zinc-blende GaAs (space group F-43m), interstitial Ta, with the pure elements as reservoirs | r2SCAN with HSE06 band edges (remark: a lower state may be missing; not checked against measurements) | formation energy with the Fermi level at midgap: 3.89 eV | most stable charge state with the Fermi level at midgap: 2 e
a-InGaZnO4 (low density, 5.53 g/cc), In atom (neighbours O at 2.07, 2.07, 2.15, 2.16 and 2.29 Å; nearest metal Ga at 2.91 Å; 2.43 Å from the defect) at an O vacancy (charge +1; the missing O was bonded to 3 In; nearest metals In at 2.1 Å, In at 2.3 Å, In at 2.4 Å, Ga at 3.6 Å and Zn at 3.7 Å) | LAK on r2SCAN geometries (remark: not checked against measurements; a learned potential made the glass; the isotropic part lacks core polarization; this form is never the stable one in HSE06) | A_iso(¹¹⁵In): 102 MHz | A_min(¹¹⁵In) (hyperfine principal value of smallest magnitude): 98.0 MHz | intermediate-magnitude principal value of the ¹¹⁵In hyperfine tensor: 99.0 MHz | largest-magnitude principal value of the ¹¹⁵In hyperfine tensor: 111 MHz
amorphous phase of In-Ga-Zn-O with 2:1:1 cation stoichiometry, O atom (bonded to 1 In and 2 Ga; 3.51 Å from the defect) at an O vacancy (charge 0; the missing O was bonded to 1 In and 2 Ga; nearest metals Ga at 1.6 Å, Ga at 1.6 Å, In at 2.1 Å, Zn at 3.2 Å and In at 3.2 Å) | HSE06 on r2SCAN geometries (remark: such values missed their lab check; a learned potential made the glass) | nuclear quadrupole coupling constant C_Q of ¹⁷O: 4.88 MHz
rutile tin dioxide (space group P42/mnm, tetragonal), Br dopant on an O site, with the pure elements as reservoirs | HSE06 hybrid DFT (remark: not checked against measurements) | formation energy with the Fermi level at midgap: 4.00 eV | most stable charge state with the Fermi level at midgap: 1 e | defect formation energy of the +1 charge state for EF at the valence band edge: 2.57 eV
N2H4 on fluorinated α-Al2O3(0001), bridging F density 15.3 × 10¹⁴ cm⁻², coverage 0.73 per nm², intact | RPBE-D3//r2SCAN+rVV10 (remark: not checked against measurements) | binding energy to the surface (negative if bound): -0.21 eV
rutile-phase TiO2, (101) film strained 25% of the way to the lattice of RuO2, space group P21/c, the ideal rutile cell's axes, single domain at 0 K and fixed strain | r2SCAN+rVV10 with PBEsol's Born charges and ε∞ (remark: this method missed its lab check; functionals disagree over twofold along one direction; undoped rutile TiO2 comes out much too soft) | Tr(ε_static)/3: 287 | out-of-plane static κ: 361 | total (electronic + ionic) dielectric constant along a: 255 | static dielectric tensor component εbb: 226 | εc(0): 380
Ni interstitial within a freestanding 1T-PtSe2 monolayer | dielectric-dependent range-separated hybrid r2SCAN | stable charge state at midgap Fermi level: 0.00 e | most positive thermodynamically stable charge: 1 e | lowest stable charge state: -1 e
fluorite AuAl2(110) roughened by 0.5 monolayer of its own atoms on random lattice sites, mean of 2 samples, 153 Å² surface cell | PBEsol + Boltzmann transport (remark: the same calculation in r2SCAN missed its lab check on pure metals; the bare face reconstructs in this cell) | diffusivity of surface scattering, 1 - p (0 if perfectly specular): 0.803 | surface-scattering contribution to the resistivity–thickness product per surface, thick-film limit, averaged over current directions: 14.11 μΩ cm nm | Δρ·d per surface, thick-film limit, I ∥ [1-10]: 13.95 μΩ cm nm | Δρ·d per surface, thick-film limit, I ∥ [001]: 14.27 μΩ cm nm